Computed values

Compound & Space group & Case & Theory & Remark & Result \\
\hline
Nb at the Σ17 (530)[001] symmetrical tilt grain boundary in body-centred cubic Mo & - & substituting for Mo 3.0 Å from the boundary plane, one solute atom per 0.87 nm² & r2SCAN & this method missed its lab check & E$_{seg}$ relative to a substitutional site in bulk Mo (negative if bound) -0.02 eV \\
tetragonal TiAl & P4/mmm & S interstitial migration, at the highest saddle for diffusion in three dimensions, S next to 3 Al and 3 Ti, host Al displaced off the lattice sites & r2SCAN & run without spin, though r2SCAN would give the crystal moments & energy ħω of the lower of the two S modes transverse to the diffusion path (frozen lattice) 29 meV; upper local-mode energy ħω_⊥ of sulfur transverse to the path (frozen host) 67 meV \\
NH adlayer on the Sc/Si-terminated ScSi(010) surface (c < a < b) & - & 1.16 nm² cell & RPBE//rev-vdW-DF2 & not checked against measurements; the surface itself rearranges; at best metastable in rev-vdW-DF2; may be far too high, as forms that rebuild the surface were set aside & adsorbate formation energy averaged over the layer, 13.8 nm⁻², with chemical potentials set by NH$_{3}$(g) and H$_{2}$(g) 0.15 eV \\
Mg-doped antipolar orthorhombic Pbca Hf$_{0.5}$Zr$_{0.5}$O$_{2}$ with 3.12% Mg on the cation sites and 1.56% charge-compensating O vacancies on the O sites & - & clamped to the polar phase's (111) plane at -2% biaxial strain, in its own lowest orientation, one quasi-random Zr16Hf15MgO63 cell & r²SCAN+rVV10 & not checked against measurements & energy relative to the polar o-phase (Pca2_1) film -20.4 meV per formula unit \\
bare Rh(111) slab & - & Cl atom (bonded to 3 Rh of the surface) of reacted SiMeCl3 (split into CH3Cl2Si (on Rh) and Cl (on Rh)), coverage 1.01 per nm² & PBEsol ΔSCF on r²SCAN+rVV10 geometries & not checked against measurements; other products may be lower & core-level Cl 2p3/2 binding-energy shift (relative to Cl bonded to Si in gaseous SiMeCl3, after adding the adsorbate-free surface's work function) -2.20 eV \\
amorphous Si3N4 with 4.3 NH2 and 4.3 NH per nm² & - & reaction W(CO)6 → WC6O6* (in which the surface's Si-N bond parts), 1.16 nm² cell & rev-vdW-DF2//r²SCAN+rVV10 & r2SCAN+rVV10 missed its lab check on barriers; its edge-sharing tetrahedra may be unusually reactive; one patch of a glass that a learned potential made; the slab has a lower form & activation barrier from the adsorbed state 1.11 eV; transition-state energy relative to the separated reactants 0.64 eV \\
hydrogen interstitial at the Σ5 (210)[001] symmetric tilt GB in NiAl (CsCl structure type) & - & one solute atom per 0.73 nm² & PBEsol & not checked against measurements & Rice-Wang embrittlement energy per solute atom, signed negative for embrittlers and positive for cohesion enhancers, solute at its lowest-energy site on either fracture surface -0.67 eV \\
the Si vacancy on Ir/Si-terminated MnP-type IrSi(010) & - & ideal cut & RPBE + transition-state theory with r²SCAN vibrations & the same calculation in r2SCAN missed its lab check on pure metals' adatoms; the perfect crystal would probably distort at 0 K; a lower path may exist; this ideal face wouldn't be stable in equilibrium; the crystal distorts easily, so it may depend on the cell & base-10 logarithm of the defect diffusion coefficient (cm²/s) parallel to [100] at 300 °C -12.1 \\
amorphous HfO$_{2}$ with 6.7 OH/nm² & - & reaction OH* + PhPO3H2 → C6H6O3P* + H2O (with further changes of bonds; PhPO3H2 = phenylphosphonic acid), 1.19 nm² cell, gas at 10 Pa & transition-state theory on optB88-vdW//r²SCAN+rVV10 & r2SCAN+rVV10 missed its lab check on sticking probabilities; one patch of a glass that a learned potential made; other bonds change too; with estimated vibrations & common logarithm of the net per-site reaction rate in s⁻¹ at 150 °C, competition from other reactions ignored 4.3; common logarithm of the net per-site reaction rate in s⁻¹ at 250 °C, competition from other reactions ignored 4.3; common logarithm of the net per-site reaction rate in s⁻¹ at 350 °C, competition from other reactions ignored 4.2; common logarithm of the net per-site reaction rate in s⁻¹ at 450 °C, competition from other reactions ignored 4.2 \\
HfO$_{2}$ in the tetragonal P42/nmc structure with Ni replacing 3.12% of the cations, charge-balanced by vacancies on 1.56% of the O sites & - & stress-free, one quasi-random Hf31NiO63 cell & PBEsol & not checked against measurements; the tetragonal cell is distorted, and is tetragonal only on average & calculated E$_{g}$ (counting any defect levels) 1.49 eV \\
a Si dangling bond (backed by two Si and one O) near the interface of HfO2/SiO2 on Si(001) & - & 0.5 Å into the Si from interface 4, the lower (001) face of Si against SiO2, total charge 0, reaction: among the atoms of Si-H + HF, a step that breaks Si-H, O-H and Hf-F and forms Si-F, Hf-H and H-H & HSE06 & one path at one site in one model; a more direct path may be much lower; not checked against measurements & reverse barrier 2.57 eV \\
OH-terminated α-cristobalite SiO$_{2}$(101) bearing 4.9 single Si–OH groups per square nanometer & - & Hf atom (in C13H17HfO4; bonded to O and 6 C, and to 2 O of the surface) of the adsorbed product of the step O-Hf(MeCp)2(OMe)* + O3 → O-Hf(MeCp)(OMe)(MeCpO3)* (earlier: Hf(MeCp)2Me(OMe) binds at O-H and loses Me as CH4), coverage 0.61 per nm² & r²SCAN on r²SCAN+rVV10 geometries & the product may have lower forms & initial-state Bader charge of Hf (no core hole) 2.36 e; Hf Bader charge (core-hole state, incl. hole charge) 2.33 e; increase in the adsorbate's Bader electron population with the core hole (an overestimate of the charge transfer) 0.22 \\
tetragonal VAl$_{3}$(001) surface & I4/mmm & outer planes as cut: AlV/Al2/AlV/Al2 at depths of 0.0/2.1/4.1/6.2 Å, axes: 3.8 × 3.8 × 8.3 Å & optB88-vdW//rev-vdW-DF2 & not checked against measurements & E$_{vac}$ − E$_{F}$ 4.58 eV \\
monoclinic ZrO$_{2}$ & P2$_{1}$/c & substitutional Au on the Zr site, in its lowest form at each charge & HSE06 & not checked against measurements & change in defect formation energy at -1.5% volumetric strain under hydrostatic deformation, charge state +1, Fermi level at the VBM 0 meV; change in defect formation energy at +1.5% volumetric strain under hydrostatic deformation, charge state +1, Fermi level at the VBM -12 meV; strain-induced shift in formation energy under -2% in-plane biaxial strain on (001), q = +1, E$_{F}$ = E$_{VBM}$ -295 meV; strain-induced shift in formation energy under +2% in-plane biaxial strain on (001), q = +1, E$_{F}$ = E$_{VBM}$ 168 meV; ΔE^f (q = +1, E$_{F}$ = E$_{v}$, σ ∥ [100], ε = -1%) -22 meV; ΔE^f (q = +1, E$_{F}$ = E$_{v}$, σ ∥ [100], ε = +1%) 21 meV \\
Cl substituting for Si at the coincidence interface of Si-terminated CoSi2(111) with bcc Ta(110) & - & one solute atom per 1.22 nm², matched at 5:8 surface cells, rotated by 24.7°, Ta strained by 0.5% and -1.5% & RPBE & not checked against measurements; an idealized interface, with no sites tried inside the Ta & minimum segregation energy over all sites, relative to a substitutional site in bulk CoSi$_{2}$ (negative if bound) -0.74 eV \\
interstitial H in amorphous In-Ga-Zn oxide (In:Ga:Zn = 4:1:1) & - & charge +1, as a hydroxyl whose O is bonded to In at 2.11 Å, In at 2.29 Å, In at 2.38 Å, with the next O 1.73 Å from H & r2SCAN & a learned potential made the glass; this method's wavenumbers just missed their lab check & harmonic O-H stretching frequency 3405 1/cm; O–H bond distance 0.980 Å; Bader charge of the hydrogen atom 0.61 e \\
the gas-phase dissociation GaH2(SiMe3)⁻ → GaH2 + SiMe3⁻ & - & - & ωB97M-V//ωB97X-D3(BJ) & not checked against measurements & reaction energy for dissociation at 0 K 2.57 eV \\
isolated neutral N–Mn atom pair & - & lowest electronic state found, relative to the separate atoms & scalar-relativistic r²SCAN & not checked against measurements & interaction energy at a separation of 0.9 Å 29.86 eV; interaction energy at a separation of 1 Å 15.38 eV; interaction energy at a separation of 1.1 Å 6.951 eV; interaction energy at a separation of 1.2 Å 2.053 eV; interaction energy at a separation of 1.3 Å -0.593 eV; interaction energy at a separation of 1.4 Å -1.957 eV \\
freestanding (0001)-oriented film of wurtzite GaN (P63mc, 4 cation layers thick) & - & 2×2 cell, with 3 × (F⁻ added on the positive face and H⁺ added on the negative face) per 35 Å² cell & LDA on r²SCAN+rVV10 geometries & not checked against measurements & E$_{surf}$ (mean of both faces, relative to the crystal and free HF at 0 K) 0.13 J/m^2; 0 K formation energy E$_{form}$ relative to wurtzite bulk (P63mc) and HF(g) 34.5 meV per cation \\
GaP & P63mc & slip by 1/3[-12-10] on (10-10), between atomic planes 1.11 Å apart, between its closer planes & PBEsol on r²SCAN geometries & not checked against measurements & unstable stacking-fault energy, relaxed only along the normal 1977 mJ/m² \\
gas-phase complex formed between WCl$_{5}$ and cyclic CH$_{2}$SiH$_{2}$CH$_{2}$SiH$_{2}$ before they react to yield W(CH$_{2}$SiH$_{2}$CH$_{2}$SiH$_{2}$Cl)Cl$_{4}$ & - & doublet; second reactant: a molecular model of a carbosilane ring of two Si; surface modeled: a low-k organosilicate & PBE0-D3(BJ)//ωB97X-D3(BJ) & not checked against measurements; strong spin-orbit coupling is left out & relative enthalpy at 298 K (vs. separated reactants) -38.0 kJ/mol \\
N at the coincidence interface of Ru(0001) with Si-terminated 3C-SiC(111) & - & most stable site, one solute atom per 0.76 nm², matched at 4:3 surface cells, rotated by 30°, SiC strained by 1.4% and 1.4% & r2SCAN & an idealized interface, with no sites tried inside the SiC & d$_{min}$(N-Si) at the N solute 1.75 Å; d$_{min}$(N-Ru) at the N solute 1.89 Å; QTAIM charge of the N solute -1.43 e; V$_{Vor}$(N solute) 9.9 Å3 \\
tetragonal CaNiN & P4$_{2}$/mmc & averaged over orientations, single crystal with fully diffuse surfaces & RPBE + a Boltzmann size-effect model & not checked against measurements; its bulk resistivity comes from a calculation that missed its lab check & electrical resistivity at T = 295 K for a square cross-section interconnect line with 5 nm width 458 micro-ohm cm; electrical resistivity at T = 295 K for a square cross-section interconnect line with 10 nm width 249 micro-ohm cm; electrical resistivity at T = 295 K for a square cross-section interconnect line with 20 nm width 144 micro-ohm cm; electrical resistivity at T = 295 K for a square cross-section interconnect line with 50 nm width 80.8 micro-ohm cm \\
cleavage of the Si-N bond in SiF$_{3}$-NHSiH$_{3}$ (Si3N4 cluster model) by aqueous F⁻ in the presence of NH$_{4}$⁺ & - & 3 further explicit waters, etchant at 1 mol/L, its parts already together, associative path & ωB97M-V/C-PCM//B3LYP-D4 & this method missed its lab check & free energy of the pre-reaction complex with respect to the isolated reactants at 25 °C 22.7 kJ/mol; Gibbs energy of activation Δ‡G for TS1 measured from the isolated reactants (formation of the Si-F bond, 25 °C) 23.9 kJ/mol; free energy of intermediate 1 (adduct) at 25 °C with respect to the separated reactants -30.3 kJ/mol; G(INT2, adduct) − G(separated reactants) at 25 °C 3.6 kJ/mol; relative Gibbs energy of the third transition state (hydrogen transfer, 25 °C, separated reactants = 0) 5.2 kJ/mol; relative Gibbs energy of intermediate 3 (adduct, 25 °C, separated reactants = 0) -29.6 kJ/mol \\
organosilicate glass (SiCOH) with CH3/Si = 2/3 (Si$_{27}$C$_{18}$O$_{45}$H$_{54}$ model) & - & reaction Si-CH3 + HF → Si-F + CH4 of one molecule with one Si-CH3 bond, at one 1.83 Å bond picked as typical, with the attacked Si bonded to 3 O and 1 C, and the leaving C to 3 H and 1 Si at angles of 110°, 110° and 113° to the bond, with the molecule beside it, before it reacts & r²SCAN+rVV10 & the glass is a bond-switching model & distance between the attacked Si and the leaving C 1.83 Å; Si–F distance (attacked atom to the molecule's F) 3.36 Å; F(molecule)–H(transferred) distance 0.96 Å; distance between the leaving-group carbon and the transferring hydrogen 2.96 Å \\
surface-bound NH$_{3}$ on aluminum-terminated Al$_{3}$Ta(110) & - & - & RPBE//rev-vdW-DF2 & the same calculation in rev-vdW-DF2 missed its lab check & energy of adsorption (negative = exothermic) -0.55 eV \\
reaction ZrCp2* → Zr(cyclo[CCHCHCHCH])(Cp)* + H* on Si-terminated ZrSi2(021) (axes c < a < b) & - & - & harmonic transition-state theory on RPBE//rev-vdW-DF2 & - & decadic logarithm of the forward rate coefficient in s⁻¹ at 200 °C 8.9; decadic logarithm of the forward rate coefficient in s⁻¹ at 300 °C 9.6; decadic logarithm of the forward rate coefficient in s⁻¹ at 400 °C 10.2; log10 k$_{b}$ (s⁻¹ per site, unit coverages) at 300 °C 0.3 \\
single water molecule incorporated molecularly or as two hydroxyl groups in amorphous indium gallium zinc oxide (In:Ga:Zn = 1:1:2) & - & at a site beside a void where it rests at charge 0 as two hydroxyls, with O bonded to Ga at 1.91 Å, In at 2.13 Å, and O bonded to Zn at 1.98 Å, In at 2.21 Å, Fermi level at the conduction band minimum, against water vapour & HISS & a learned potential made the glass; not checked against measurements, and a related check on crystals missed; without dispersion; one site in one model; includes a lasting rearrangement of the glass & formation energy at charge 0 -1.20 eV \\
silylation channel of the gas-phase Ta(CH$_{3}$)$_{3}$Cl$_{2}$ + SiH$_{4}$ reaction leading to Ta(SiH$_{3}$)(CH$_{3}$)$_{2}$Cl$_{2}$ + CH$_{4}$ & - & - & ωB97X-D3(BJ) & - & length of the reacting Ta–C bond in the first reactant 2.14 Å; Mayer's bond order for the reacting tantalum-carbon bond in the first-listed reactant 1.10; Hirshfeld charge of Ta in the first reactant 0.68 e; bond distance d(H–Si) (reactant 2, reacting bond) 1.48 Å; Mayer bond order (MBO) of the reactive H–Si bond in the second reactant 0.96 \\
reaction SiH3SiH2SiH2* → SiH2SiH2* + SiH3* on Si/Ti-terminated C54-TiSi2(131) (axes a < b < c) & - & - & RPBE//rev-vdW-DF2 & a bond is so stretched that an adsorbate may be little more than its pieces; the path may not begin at the reactant's pose & activation energy from the adsorbed reactant 0.53 eV \\
hexagonal Ru & P6$_{3}$/mmc & Si on Ru's site at the top of the slip by 1/3[-12-10] on (10-10) & PBEsol on r²SCAN geometries & not checked against measurements & segregation energy at the site closest to the fault plane (negative = bound) -0.304 eV; minimum segregation energy among sites near the fault, negative if attractive -0.729 eV \\
amorphous InGaZnO_x (In/Ga/Zn molar ratio 1/2/1) & - & Ga atom (bonded to 4 O; 3.27 Å from the defect) at interstitial H (charge -1; as H on metal; nearest metals Zn at 1.6 Å, In at 1.9 Å, Ga at 2.8 Å, In at 2.9 Å and In at 2.9 Å) & r2SCAN & not checked against measurements; a learned potential made the glass; usually not the lowest form at this charge; without the cell's charged background, about 0.2 eV higher per unit of positive charge; with the core hole its sign may differ & Ga 1s BE shift (initial state only) vs. mean Ga BE of the defect-free film -0.46 eV; change in the atom's initial-state Ga 1s binding energy on introducing the defect -0.19 eV \\